DFT results

chalcopyrite MgGeAs2; r2SCAN meta-GGA; DOS-weighted average of E − E_VBM over occupied As 4p states -2.31 eV
Br7 S1 V3 [Cm]; HSE06 hybrid DFT; calculated direct gap Eg^dir 2.12 eV
ordered ScMg0.5Zn0.5 [P4/mmm]; r2SCAN meta-GGA; optical dielectric constant (real part, 633 nm) -5.9; imaginary part of the relative permittivity at 633 nm 15
Ba2PtInO6 [Fm-3m]; r2SCAN meta-GGA; absorption cross section per particle volume (C_abs/V) for a small sphere immersed in water, 400 to 700 nm 4.4 μm²/μm³; absorption cross section per particle volume (C_abs/V) for a small sphere immersed in water, 700 to 1350 nm 2.2 μm²/μm³